DFT results

* Pb3SnS2Se2 (space group No. 25), As on the Se site (next to 6 Pb), site fraction 1/8: r2SCAN meta-GGA ΔE_sub 1.66 eV
* Cd2Zn6SeSTe6 (space group No. 8): DFT (PBEsol) formation energy from the elements -0.45 eV/atom
* Sc2FePt (space group No. 225), Ni on the Fe site, site fraction 1/8: DFT-LDA density of states within about 0.4 eV of the Fermi energy 0.579 states/eV per atom
* HfZrN (space group No. 156), (11-20) facet, slab thickness = 4.8 Å: HSE06 hybrid DFT vacuum work function 3.16 eV
* Y6VO12 (space group R-3), neutral Li interstitial, 38-atom cell: r2SCAN meta-GGA largest displacement of a host atom 0.266 angstrom
* quadruple perovskite YFe4Cu3O12 (space group Im-3): r2SCAN+rVV10 (remark: doubtful) density of states within about 0.4 eV of the Fermi energy 0.228 states/eV per atom, spin polarization P close to the Fermi level 29.12 %, largest local spin magnetic moment μ_spin 3.440 μB
* L12 NbIr3, Ru on the Nb site, site fraction 1/8: SevenNet-l3i5 (machine-learned potential) ΔE_sub 2.35 eV
* Cd2HgZn3Se6 (space group No. 8): GW (G0W0@r2SCAN) computed width of the largest electronic gap close to E_F 1.280 eV, computed HOMO-LUMO energy gap ΔE_HL 1.280 eV
* In4Ga3Sb7 (space group Imm2), neutral Ga vacancy (site 3 of 3), 28-atom cell: DFT (PBEsol) computed HOMO-LUMO energy gap ΔE_HL 0.000 eV
* Ba2SrEuPd4Zn4 (space group C2/m): MACE-MPA-0 (machine-learned potential) polycrystalline shear modulus in the Voigt-Reuss-Hill approximation 17.88 GPa, VRH-averaged elastic modulus E 47.16 GPa, frequency of the highest optical mode at Γ in the computed cell 156.7 cm^-1, isotropic Poisson ratio (VRH) 0.319, polycrystalline longitudinal sound velocity 3.215 km s⁻¹, speed of sound (shear waves, polycrystal) 1.658 km s⁻¹
* Y6PdBi2 (space group No. 189), (10-10) facet, slab thickness = 14.5 Å: r2SCAN+D3(BJ)-ATM density of states within about 0.2 eV of the Fermi energy 1.133 states/eV per atom
* Ca4Ga2N (space group No. 141), (110) facet, slab thickness = 8.4 Å: HISS (remark: doubtful: it includes the strain energy of another functional's geometry) surface energy γ 0.89 J m-2
* Sc5Ge2Te2 (space group No. 64), neutral Sc vacancy (14-fold site), cell size N_atoms = 36: r2SCAN meta-GGA average outward displacement of the defect's nearest neighbors -0.037 angstrom, largest displacement of a host atom 0.115 angstrom
* Ge2N2O (space group No. 8), W on the Ge site, site fraction 1/12: r2SCAN meta-GGA ΔE_sub 1.66 eV
* PbGeO4 (space group Pnc2): TM formation energy from the elements -1.31 eV/atom
* Y2ZnAl (space group No. 123), neutral H in an interstitial position, cell size N_atoms = 32: r2SCAN meta-GGA largest displacement of a host atom 0.193 angstrom